Simulation summary

Cs2KNb3O9 (space group P3m1); LDA; electron effective mass m* 1.70 m_0
RbCs₂AsF₆ (space group Fm3̄m); r2SCAN (remark: without LO-TO splitting); maximum zone-center phonon frequency (no LO-TO splitting) 480 1/cm